Computed values

BrCsITl in R3m was studied in r²SCAN+rVV10, where its ΔE(VB1–VB2) equals 0.48 eV.

Within r2SCAN, BaH2SeSr in Cmcm is found to have a m_e* along a of 0.34 mₑ, a m_e*[001] of 0.44 mₑ and an electron effective mass m_e* along the b direction of 0.90 mₑ.

Within r²SCAN+rVV10, La4PTe3 in Cmmm is found to have an ε_2 at 0.5 eV excluding the intraband (Drude) term of 44, an ε_2 at 0.75 eV excluding the intraband (Drude) term of 25, an ε_2 at 1 eV excluding the intraband (Drude) term of 12, an ε_2 at 1.25 eV excluding the intraband (Drude) term of 5.2, an ε_2 at 1.5 eV excluding the intraband (Drude) term of 2.9 and an ε_2 at 2 eV excluding the intraband (Drude) term of 2.1.

AgRhO2 in P63/mmc was studied in r2SCAN, where its Ag-site V_zz equals -16.4 ×10²¹ V/m², its Ag quadrupolar asymmetry parameter η_Q equals 0.00, its Rh-site V_zz equals 1.04 ×10²¹ V/m², its Rh quadrupolar asymmetry parameter η_Q equals 0.00, its O-site V_zz equals 1.25 ×10²¹ V/m² and its O quadrupolar asymmetry parameter η_Q equals 0.00.

Br12HgNi5 in C2/m was studied in r²SCAN+U+rVV10, where its Ni-site μ_spin magnitude (incl. SOC) equals 1.63 μB and its net μ_spin (SOC) equals 2.00 μB per formula unit.

IrNiRuTi in Pmmm was studied in r2SCAN, where its Fermi-level density of states equals 0.79 per eV per atom.

Within r2SCAN, UCr2Al20 in Fd-3m is found to have a volume of 16.0 Å3/atom.

BaPd3Te2 in C2/m was studied in r2SCAN, where its average interband ε₂ between 800 and 2500 nm equals 16.